{"formula": "SiO2(101) (α-cristobalite, 4.9 single silanols/nm²)", "case": "band of the C-C stretch of CH3 bonded to C (the lower in wavenumber of 2 such; one mode per cell) at the reacting site after the step O-HfCl3* + iPrOH → O-HfCl2(OiPr)* + HCl (earlier: HfCl4 binds at O-H and loses Cl as HCl), cell covering 1.6 square nanometres", "xc": "rev-vdW-DF2", "remark": "such values missed their lab check in r2SCAN+rVV10; the product may have lower forms", "band position (harmonic approximation) [cm-1]": 846}